DFT results

BaHgIn2P2 in R-3m | r2SCAN | magnetic moment per atom: 0.00 μB/atom
CsZn3PI4 in P3m1, trigonal | r2SCAN+rVV10 | magnetic moment per atom: 0.00 μB/atom
CsNaAs2 in P2_12_12_1, orthorhombic | r2SCAN | magnetic moment per atom: 0.00 μB/atom
CAs2O5 in P2_12_12_1, orthorhombic | r2SCAN+rVV10 | magnetic moment per atom: 0.00 μB/atom
ScMoAs in Pnma | r2SCAN | magnetic moment per atom: 0.00 μB/atom
GeTe2 in I-42d, tetragonal | r2SCAN+rVV10 | magnetic moment per atom: 0.00 μB/atom
TaBr2F2 in Immm, orthorhombic | rev-vdW-DF2 | magnetic moment per atom: 0.00 μB/atom
RbFeCoH6 in P3m1, trigonal | r2SCAN (remark: the magnetic order is undecided) | magnetic moment per atom: 0.00 μB/atom
Hg2Pb in Cmmm, orthorhombic | r2SCAN | magnetic moment per atom: 0.00 μB/atom
orthorhombic PrScO3 | r2SCAN (remark: 4f moments left out) | magnetic moment per atom: 0.00 μB/atom
YbAg3 in I4/mmm, tetragonal | PBE | magnetic moment per atom: 0.00 μB/atom
Li2WO4-IV in C2/c | r2SCAN | magnetic moment per atom: 0.00 μB/atom
SrCuAu in P-6m2, hexagonal | r2SCAN+rVV10 | magnetic moment per atom: 0.00 μB/atom
Li5S2Cl in Imm2 | r2SCAN | magnetic moment per atom: 0.00 μB/atom
WNiIr2 in Cmcm, orthorhombic | PBEsol | magnetic moment per atom: 0.00 μB/atom
RhIrCuGe in F-43m, cubic | r2SCAN | magnetic moment per atom: 0.00 μB/atom